{"compound": "amorphous In-Ga-Zn oxide (In:Ga:Zn = 1:2:1)", "system": "Ga atom (neighbours O at 1.83, 1.92, 1.94 and 1.99 Å; H at 1.70 Å; nearest metal Ga at 2.97 Å; 1.7 Å from the defect) at an O vacancy holding two H (charge 0; as two H on metals; the missing O was bonded to 2 In, 1 Ga and 1 Zn; nearest metals Zn at 2.1 Å, In at 2.2 Å, Ga at 2.3 Å, In at 2.4 Å and In at 3.3 Å)", "method": "r²SCAN ΔSCF", "remark": "not checked against measurements; a learned potential made the glass", "Ga 2p XPS binding energy shift vs. the mean over Ga atoms in the defect-free film [eV]": -0.37}
{"compound": "S-substituted Ti(0001) (one host atom replaced in the top layer)", "method": "BEEF-vdW on rescaled rev-vdW-DF2 geometries", "remark": "the same calculation in rev-vdW-DF2 missed its lab check on pure metals; magnetic, but relaxed without spin", "substitution energy ΔE_sub (S reservoir: H₂S gas minus H₂, Ti reservoir: solid Ti) [eV]": -2.67, "ΔE_seg (this site minus the equivalent site at 4.5 Å depth) [eV]": -1.61}
{"compound": "dried a-SiO₂ slab with a free OH coverage of 1.4 nm⁻² and strained Si exposed at the surface", "system": "O atom (bonded to C and Si, and to Si of the surface) of intact adsorbed SiPh(OMe)3, coverage = 0.69/nm2", "method": "HSE06 ΔSCF on r²SCAN+rVV10 geometries", "remark": "its lab check passed, but had no case like this; one small patch, and a learned potential made the glass; the surface is metastable, as it has a lower form; at best metastable, as a reacted form is lower", "O 1s core-level binding energy (CLBE, from the surface's pre-adsorption vacuum level, aligned to one measured peak) [eV]": 540.00, "O 1s binding energy shift relative to the substrate peak [eV]": 1.84}
{"compound": "α-AlF₃(01-12) at the hexacoordinated surface site", "system": "ligand transfer F* + Sn(acac)2 → acac* + SnF(acac), which hands acac to a top Al atom (originally bonded to 6 F), surface area of 1.92 nm² per cell", "method": "rev-vdW-DF2//r²SCAN+rVV10", "remark": "not checked against measurements; the product has a lower form", "ΔE (separated reactants → separated products) [eV]": -0.87, "reaction energy of the product desorption step [eV]": 2.42}
{"compound": "bare Ge(100) p(2×2) surface with tilted dimers", "system": "N atom (in C6H18N3Zr; bonded to 2 C and Zr, and to Ge of the surface) of the adsorbed product of the step Zr(NMe2)4 → Zr(NMe2)3* + NMe2*, coverage = 0.78/nm2", "method": "HSE06 ΔSCF on r²SCAN+rVV10 geometries", "remark": "its lab check passed, but had no case like this; the product may have lower forms", "N 1s core-level binding energy (CLBE, from the surface's pre-adsorption vacuum level, aligned to one measured peak) [eV]": 404.00}
{"compound": "SnS-structured monolayer SnSiSSe with Si and Se uppermost and Sn and S lowermost", "system": "high-symmetry nonpolar form, at the FE lattice parameters", "method": "r²SCAN+rVV10", "remark": "not checked against measurements; the gap closes away from the polar form, so it's sensitive to the k-mesh", "total energy with respect to the polar structure [meV per 4-atom cell]": 618.72}
{"compound": "hydroxylated (001) face of anatase-phase TiO₂ bearing 4.7 terminal OH groups per square nanometer", "system": "intact adsorbed H2O2, coverage = 0.78/nm2", "method": "r²SCAN on r²SCAN+rVV10 geometries", "remark": "the real surface's full reconstruction is left out", "adsorption-induced vacuum level shift ΔE_vac (relative to the surface without adsorbate) [eV]": -0.07}
{"compound": "MgZnO₂:Sn (Pmc2₁, No. 26) with Sn substituting for 3.12% of the Zn (6.6×10²⁰ cm⁻³)", "system": "ordered alloy, periodically repeated neutral dopants, lattice constants fixed at the undoped r2SCAN values, no SOC", "method": "r2SCAN meta-GGA", "remark": "not checked against measurements", "theoretical mean energy of the Sn s level in the gap above the valence band edge [eV]": 1.87, "theoretical Sn s gap-state band bottom, measured from the valence-band maximum [eV]": 1.83, "theoretical top of the in-gap Sn s band above the valence band maximum [eV]": 1.90, "filled fraction of the Sn s in-gap level [%]": 100, "projected weight on Sn of the Sn s-orbital gap state [%]": 27}
{"compound": "antiferrodistortive strontium titanate", "system": "cadmium substitutional on titanium, spin state with total moment 1 μB for defect charge +1 and 0 μB for defect charge 0, metastable form of the defect at charge 0", "method": "r²SCAN + one-dimensional multiphonon theory with HSE06 coupling", "remark": "one charge would lose its carrier to a band; depends on the cell's size; may include a distortion of the host itself; other routes probably dominate; such values missed their lab check badly, and real capture can be far faster", "direct MPE electron capture cross section at room temperature (initial charge +1) [cm²]": 1.9e-19}
{"compound": "protolytic elimination of CH₄ from SiF₃CH₃ + HF to form SiF₄ in the gas phase", "method": "transition-state theory with Eckart tunneling on CCSD(T)//ωB97X-D3(BJ)", "remark": "the same calculation in ωB97M-V missed its lab check on rates", "log10(k_∞/cm³ molecule⁻¹ s⁻¹) at 100 °C": -35.8, "log10(k_∞/cm³ molecule⁻¹ s⁻¹) at 200 °C": -31.1, "log10(k_∞/cm³ molecule⁻¹ s⁻¹) at 300 °C": -28.0, "log10(k_∞/cm³ molecule⁻¹ s⁻¹) at 400 °C": -25.8}
{"compound": "fluorite calcium fluoride", "system": "lanthanum–fluorine complex (La_Ca–Fᵢ), most stable geometry for each charge state", "method": "HSE06 hybrid DFT", "remark": "the supercell may bias an open shell's anisotropy; not checked against measurements", "lowest principal value of the defect elastic dipole, q = +1, Fermi energy at the valence-band maximum (expansion positive) [eV]": 6.7, "middle principal elastic dipole moment at charge +1, Fermi level at VBM (sign convention: positive expands the crystal) [eV]": 9.6, "largest elastic dipole eigenvalue at charge +1, Fermi energy at the valence-band maximum (positive if the lattice expands) [eV]": 10.0}
{"compound": "cubic ruthenium monosilicide (RuSi)", "space_group": "Pm-3m", "system": "beryllium hopping between interstitial positions", "method": "optB86b-vdW on r²SCAN geometries", "remark": "not checked against measurements", "activation energy for migration in three dimensions [eV]": 0.94, "formation energy of the highest transition state for Be migration, referenced to bulk Be [eV]": 4.56}
{"compound": "OH/H-terminated Si₀.₅Ge₀.₅(100) (OH on Si and H on Ge of each dimer, alternating sides along the row)", "system": "surface Si atom (bonded to Si and 2 Ge, and to Si of the adsorbate; 1.6 Å below the adsorbate-free surface's top heavy atom) beside reacted Si2H6 (split into SiH3 (on Si) and H4OSi (with OH from the slab, with no bond to the surface)), coverage = 0.82/nm2", "method": "HSE06 ΔSCF on r²SCAN+rVV10 geometries", "remark": "its lab check passed, but had no case like this; one random arrangement of the alloy; other products may be lower", "Si 2p3/2 core-level binding energy (CLBE, from the surface's pre-adsorption vacuum level, aligned to one measured peak) [eV]": 103.78, "Si 2p3/2 binding energy shift relative to the substrate peak [eV]": 0.05}
{"compound": "HfO₂/SiO₂ on strained Si₀.₅Ge₀.₅(001) with the in-plane lattice constant of Si", "system": "O atom (bonded to 2 Si at 1.65 to 1.66 Å with an angle of 160°; 2.8 Å from the defect's centre; 2.4 Å into the amorphous SiO2 from the Si0.5Ge0.5/SiO2 interface at the channel's upper face) at a Si dangling bond (backed by one Ge, one O and one Si) with added OH (charge 0; 0.2 Å into the amorphous SiO2 from the Si0.5Ge0.5/SiO2 interface at the channel's upper face) in a stack", "method": "PBEsol ΔSCF on HSE06 geometries", "remark": "atoms' shifts narrowly missed their lab check; one small model of the interface; the alloy is an ordered stand-in", "O 1s binding energy shift with respect to the average peak position within the amorphous SiO₂ on top of the channel without the defect [eV]": 0.27, "initial-state effect on the O 1s core-level shift relative to the mean O 1s line of pristine amorphous SiO₂ on the channel's upper face [eV]": 0.47, "relaxation (final-state) component of the O 1s BE shift with respect to the mean line in the undefected amorphous SiO₂ on the channel's upper face [eV]": -0.20}
{"compound": "monoclinic gallium oxide", "system": "arsenic substitutional on gallium, Ga site with O coordination number 4 and average bond distance 1.84 Å, supercell moment 0 μB for charge +2, 1 μB for charge +1", "method": "HSE06 hybrid DFT", "remark": "one charge is never the lowest (negative U)", "mass-weighted structural difference ΔQ = (Σ m_i ΔR_i²)^½ between charge states +2 and +1 [amu^½ Å]": 3.02, "largest atomic displacement between the +2 and +1 charge states [Å]": 0.33}
{"compound": "Si vacancy with added 3 H near the interface of SiO2 on the polar faces of 4H-SiC", "system": "0.7 Å into the 4H-SiC from its (0001) silicon-face interface with SiO₂ (interface 1)", "method": "r2SCAN meta-GGA", "remark": "one site in one model; the defect moves or rebonds away from this site; includes a wider rearrangement of the stack; not checked against measurements", "passivation energy (negative if exothermic) relative to molecular H₂, for E_F at the 4H-SiC mid-gap [eV]": -4.20}
{"compound": "aluminum nitride (AlN)", "system": "oxygen–titanium complex (O_N–Ti_Al), charge -1, spin 3/2, about C1 symmetry, nucleus: Al with 4 N at 1.85 to 1.90 Å, 5.23 Å from the atom with the most spin", "method": "PBEsol on HSE06 geometries", "remark": "the isotropic part lacks core polarization", "isotropic component of the aluminum-27 hyperfine interaction [MHz]": 18.9, "b(²⁷Al) = (A_∥ − A_iso)/2 [MHz]": 0.72}
{"compound": "β-ZrF₄(100) with one added ZrF₄ unit", "system": "reaction Zr(HCOO)3* + F* → ZrF(HCOO)3(g) at the added Zr atom (originally bonded to 6 F), surface area of 1.54 nm² per cell", "method": "rev-vdW-DF2//r²SCAN+rVV10", "remark": "not checked against measurements", "desorption energy of the etching product [eV]": 2.77}
{"compound": "a single P adatom on bare WC(0001), ending in W", "method": "RPBE", "remark": "not checked against measurements", "E_ads (vs. isolated atom, negative = bound) [eV]": -5.183}
{"compound": "amorphous indium gallium zinc oxide with an atomic ratio of In:Ga:Zn = 2:1:3", "system": "Zn atom (bonded to 5 O; 2.44 Å from the defect) at interstitial H (charge -1; as a hydroxyl; nearest metals Zn at 2.4 Å, Ga at 2.4 Å, Zn at 2.4 Å, Zn at 2.7 Å and Ga at 3.1 Å)", "method": "r2SCAN meta-GGA", "remark": "not checked against measurements; a learned potential made the glass; it may ionize in a larger cell; metals trap two of the electrons, and in HSE06 such forms are almost never as stable as charge +1; without the cell's charged background, about 0.2 eV higher per unit of positive charge; with the core hole its sign may differ", "initial-state Zn 1s core-level binding energy shift relative to the Zn average in the defect-free film [eV]": -0.02, "initial-state chemical shift of the Zn 1s XPS binding energy from the same atom's defect-free value [eV]": 0.22}
{"compound": "bare MgO(100) surface", "system": "C atom (bonded to 3 H and Si; one of 2 alike) of intact adsorbed SiMe2(NMe2)2, coverage = 0.71/nm2", "method": "HSE06 ΔSCF on r²SCAN+rVV10 geometries", "remark": "its lab check passed, but had no case like this", "C 1s core-level binding energy (CLBE, from the surface's pre-adsorption vacuum level, aligned to one measured peak) [eV]": 289.51}
{"compound": "hexagonal lanthanum oxide", "system": "cobalt substitutional on lanthanum, charge +1, spin 5/2, about C3v symmetry, nucleus: O with 1 Co at 1.79 Å and 3 La at 2.62 to 2.70 Å, 1.79 Å from the atom with the most spin, mean of 3 alike", "method": "r²SCAN on HSE06 geometries", "¹⁷O NQCC [MHz]": 1.95, "atomic spin population (Voronoi partitioning) [electrons]": 0.457}
{"compound": "TiSi2", "space_group": "Fddd", "system": "P migration by the interstitial mechanism, at rest P takes a site of Si and pushes that atom out, with a the shortest axis and c the longest, in the fastest direction, along [100], under 1 bar of P2, as if the solution stayed dilute and no compound formed", "method": "r²SCAN + harmonic transition-state theory", "remark": "not checked against measurements; the lowest interstitial has a host atom off its site, which may take a high barrier to reach; in the undisturbed crystal it would dissolve less, bind to vacancies more strongly and perhaps move faster; one saddle of the network is mostly a move of host atoms, with an assumed prefactor; an unconverged hop may be higher", "base-10 logarithm of the permeability in atoms per meter per second at 100 °C": -3.5}
{"compound": "reaction Al(CH3CH(CH2)CH3)(Me-amd)* → Al(CH3CH(CH2)CH3)* + Me-amd* on Al-terminated Ni2Al3(10-11)", "system": "Me-amd: N,N'-dimethylacetamidinate", "method": "rev-vdW-DF2", "remark": "DFT didn't follow the whole path", "TS Al···N distance (bond cleavage) [Å]": 2.61, "imaginary frequency of the transition state (magnitude, rigid slab) [cm^-1]": 106, "zero-point energy correction to the forward activation energy [eV]": 0.02}